Simulation summary

Task: estimate the r2SCAN result for manganese(II) carbodiimide (MnCN2) (R-3m) (at 600 kelvin).
Answer: median free path (heat carriers) 5.6 nm, median speed (heat carriers) 3.6 km/s and median lifetime (heat carriers) 1.5 ps